First-principles data

Crystal & Space group & System & Functional & Remark & Result \\
\hline
m-zirconia & - & Y_Zr-N_O pair, charge +3, spin 1/2, on the O site with 3 Zr at a mean 2.09 Å, about C1 symmetry, nucleus: Y with 6 O at 2.16 to 2.35 Å, part of the defect, 3.63 Å from the atom with the most spin & DD-PBE0 on HSE06 geometries & - & net spin on the atom (in its Voronoi cell) 0.001 electrons \\
amorphous Ga-Zn oxide (Ga:Zn = 1:1) & - & Ga atom (bonded to 4 O at 1.80 to 1.86 Å), defect-free, quenched sample 5 & r2SCAN with semicore states & such values missed their lab check; a learned potential made the glass & quadrupole coupling C_Q of ⁷¹Ga -10.3 MHz \\
hydroxylated (001)-oriented monoclinic HfO2 surface with 7.6 × 10¹⁴ bridging OH/cm² & - & band of the bend of OH bonded to two Hf (the 2nd highest in wavenumber of 3 such; 3 modes per cell) at the reacting site after the step O-H* + O-MoO2Cl* → (O)2MoO2* + HCl (earlier: MoO2Cl2 binds at O-H and loses Cl as HCl), cell area 1.1 nm² & r2SCAN+rVV10 & such values missed their lab check in r2SCAN+rVV10; the product may have lower forms & harmonic wavenumber (intensity-weighted mean) 755 cm-1; harmonic wavenumber with D in place of H 552 cm-1 \\
a-SiOₓ (x = 1.75, Si40O70 model) & - & reaction Si-O + HBr → Si-Br + H-O of one molecule with one Si-O bond, single site chosen for a low-energy product: bond length 1.64 Å, Si under attack with 4 O neighbors, departing O with 2 Si neighbors and a bond angle of 128° & PBE0-D3(BJ) on r2SCAN+rVV10 geometries & the same calculation in r2SCAN+rVV10 missed its lab check on reaction energies; the glass is a bond-switching model & reaction energy (from the free gas and the empty glass, negative if favourable) -0.49 eV \\
Si(100)-(2×1)-H phase with all dimers doubly occupied as H–Si–Si–H & - & gain peak (mostly the antisymmetric N-C stretch of CH2 bonded to C and N; the higher in wavenumber of 2 such) in the infrared difference spectrum (after less before, reacting groups only, field normal to the surface, 20 cm-1 line width) of the step Si-H* + Hf(NEt2)4 → Si-Hf(NEt2)3* + HNEt2, cell area 1.2 nm² & r2SCAN+rVV10 & the product may have lower forms & harmonic wavenumber 1223 cm-1 \\
clean AlN(10-10) slab & - & Cl atom (bonded to 2 Al of the surface) of reacted Si2Cl6 (split into Cl4Si2 (on Al and N) and 2 × Cl (on Al)), surface concentration Γ = 1.08 nm⁻² & r2SCAN ΔSCF on r2SCAN+rVV10 geometries & its lab check passed, but had no case like this; other products may be lower & core-level Cl 2p3/2 binding energy (from the vacuum level of the adsorbate-free surface, calibrated to one measured line) 204.45 eV \\
migration of N along a Σ3 [1-10](111) symmetric tilt grain boundary in fcc-Cu & - & - & RPBE & the same calculation in r2SCAN missed its lab check & energy of the substitutional N above the most stable state of N there 0.72 eV; energy of the interstitial N above the most stable state of N there 0.00 eV \\
an O vacancy in a stack of monoclinic HfO2(010) between TiN(001) electrodes with 7.5 more O per nm² & - & 9.6 Å from the electrode's outer plane at interface 1, in the monoclinic HfO2, at a site bonded to 4 Hf, 9.4×10¹³ per cm² & HSE & one site in one model; another charge is nearly as low & charge state at the electrode's Fermi level 1 e; number of Bader electrons that the electrode gains from the defect 0.39; shortest distance across the vacancy, Hf-Hf 3.56 Å \\
IrSi & Pnma & S trapped at a vacancy of Ir & r2SCAN+rVV10 on rescaled r2SCAN geometries & not checked against measurements & log10 of the vacancies per host atom needed to trap half of the S (100 °C) -33.0; log10 of the vacancies per host atom needed to trap half of the S (400 °C) -18.6; log10 of the vacancies per host atom needed to trap half of the S (800 °C) -12.0 \\
SiO2(101) (α-cristobalite, OSiMe3: 2.4 nm⁻², OH: 2.4 nm⁻²) & - & surface O atom (bonded to H and Si, and to Ta of the adsorbate; 3.4 Å below the adsorbate-free surface's top heavy atom) beside intact adsorbed TaF5, surface concentration Γ = 0.61 nm⁻² & r2SCAN on r2SCAN+rVV10 geometries & one of several forms of this termination & Bader charge of O (ground state) -1.46 e; Bader charge of O (with the core hole, counting its charge) -0.90 e \\
4H-SiC(0001), with one OH on each top Si atom & - & ordered monolayer of the aminosilane C15H35NOSi (O-H* + R-SiMe2(NMe2) → O-SiMe2R* + HNMe2, R = 11-hydroxyundecyl), 3.05 molecules per nm², 1 per cell & rev-vdW-DF2 & this kind of calculation missed its lab check; on the hexagonally stacked one of this polytype's two terraces; such tilts were far too large & tilt of the tails from the surface normal 49 degrees \\
pristine Ru(0001) slab & - & band of the antisymmetric stretch of H bonded to Ru and Si (mixed with the symmetric stretch of H bonded to Ru and Si; 2 modes per cell) at the reacting site after the step SiH3(NiPr2) → SiH3* + NiPr2*, cell area 1.0 nm² & r2SCAN+rVV10 & such values missed their lab check in r2SCAN+rVV10; the product may have lower forms & harmonic wavenumber of the band's lowest mode 922 cm-1; harmonic wavenumber of the band's highest mode 938 cm-1 \\
hexagonal niobium disilicide & #180 & vacancy-mediated migration of Co, replacing silicon, with a silicon-site vacancy as its partner & PBEsol on r2SCAN geometries & - & magnetic moment of Co (in the lowest state) 0.38 μB \\
In-Ga-Zn oxide (amorphous, 10:1:1 metal atomic ratio) & - & O atom (bonded to 4 In; 3.97 Å from the defect) at interstitial H (charge -1; as H on metal; nearest metals In at 1.8 Å, In at 2.6 Å, In at 2.9 Å, In at 3.0 Å and In at 3.1 Å) & r²SCAN & such values missed their lab check; a learned potential made the glass; the structure isn't a minimum in HSE06; usually not the lowest form at this charge & quadrupole coupling C_Q of ¹⁷O -1.52 MHz; field-gradient asymmetry η 0.12 \\
the reaction SiHCl3* → SiCl3* + H* on Co/Si-terminated CoSi(100) precovered with 4.3 PF3 per nm² & - & 1.17 nm² cell & harmonic transition-state theory on RPBE//rev-vdW-DF2 & may be too fast, as any rise to the separated fragments isn't counted & log10 of the reaction probability per collision from the gas (300 °C, if the layer doesn't block it) -18.0 \\
reactant complex of the gas-phase ligand exchange Ti(N(CH3)2)3Cp + AlH3 → TiH(N(CH3)2)3 + AlH2Cp & - & spin multiplicity 1 & ωB97M-V//ωB97X-D3(BJ) & not checked against measurements & enthalpy at 298 K relative to the separated reactants -126.9 kJ/mol \\
amorphous Ga-Zn-O with Ga:Zn = 1:5 & - & O atom (bonded to 4 Zn at 1.95 to 2.01 Å), melt-quench model no. 3, without defects & r2SCAN with semicore states & such values missed their lab check; a learned potential made the glass & quadrupole coupling C_Q of ¹⁷O -2.57 MHz \\
gallium adatom on palladium (100) & - & - & transition-state theory on PBEsol & the same calculation in r2SCAN+rVV10 missed its lab check on barriers; the prefactor is assumed, and may be tenfold off & rate per path of exchange with a surface atom (25 °C) 0.17 s⁻¹; rate per path of exchange with a surface atom (100 °C) 90 s⁻¹; rate per path of exchange with a surface atom (250 °C) 110000 s⁻¹; rate per path of exchange with a surface atom (400 °C) 5.9e+06 s⁻¹ \\
zinc-blende gallium phosphide & #216 & Si_Ga-Si_Ga pair, charge +1, spin 1/2, about C2v symmetry, nucleus: Ga with 4 P at 2.35 to 2.39 Å, 3.78 Å from the atom with the most spin, mean of 4 alike & HSE & the isotropic part lacks core polarization & principal ⁶⁹Ga hyperfine value (smallest in size) 14.0 MHz; principal ⁶⁹Ga hyperfine value (middle in size) 15.7 MHz; principal ⁶⁹Ga hyperfine value (largest in size) 16.1 MHz \\
In-Ga-Zn oxide (amorphous, 1:2:1 metal atomic ratio) & - & O atom (neighbours Ga at 1.90 Å (which has 4 O), Ga at 1.94 Å (4 O), Zn at 2.11 Å (4 O), In at 2.39 Å (5 O)), sample 6, generated by quenching, no defect introduced, smeared by 1 eV, energy axis anchored to the peak position measured for ZnO & r2SCAN with a full core hole & not checked against measurements; a learned potential made the glass & peak cross-section of the O K-edge absorption (1st of 2 peaks) 1.47 Mb; peak cross-section of the O K-edge absorption (2nd of 2 peaks) 1.03 Mb \\
O at an interstitial site in amorphous In-Ga-Zn oxide (In:Ga:Zn = 1:1:2 at. ratio) & - & where the defect of charge 0 is a peroxide species, first O coordinated to Ga at 1.89 and 1.97 Å, second to Zn at 2.10 Å and In at 2.14 Å & HSE & a learned potential made the glass; not checked against measurements, and a related check on crystals missed; the RPA puts such levels lower in energy; one site in one model; includes a lasting rearrangement of the glass & transition level below conduction band (0/-2) 1.26 eV \\
hexagonal gallium nitride & - & Mg_Ga-B_Ga pair, charge 0, spin 1/2, about C1 symmetry, nucleus: B with 3 N at 1.48 to 1.55 Å, part of the defect, 2.79 Å from the atom with the most spin & r2SCAN on HSE06 geometries & in a test radical the isotropic part was over 25% off the all-electron value & isotropic ¹¹B hyperfine coupling a -0.95 MHz; axial ¹¹B hyperfine coupling b (A∥ = a + 2b) 0.48 MHz \\
gaseous RuH2Cl2 & - & name: dichlorodihydridoruthenium & binary-encounter-Bethe (BEB) theory on G0W0 levels//ωB97X-D3(BJ) & not checked against measurements & total electron-impact ionization cross section at 12 eV 0.286 Å²; total electron-impact ionization cross section at 15 eV 2.06 Å²; total electron-impact ionization cross section at 20 eV 5.40 Å²; total electron-impact ionization cross section at 30 eV 9.58 Å²; total electron-impact ionization cross section at 50 eV 12.7 Å²; total electron-impact ionization cross section at 70 eV 13.3 Å² \\
outward diffusion of O at the Pt(111) surface & - & the most weakly bound atom of an adsorbed layer of 4.2 O atoms/nm² (2 per cell), with the others left on the surface, from its most stable site up to 2.15 Å deep to that on the surface & rev-vdW-DF2 + harmonic transition-state theory & not checked against measurements & log10 of the rate constant in s⁻¹ (200 °C) 11.4; log10 of the rate constant in s⁻¹ (300 °C) 11.7; log10 of the rate constant in s⁻¹ (400 °C) 11.9 \\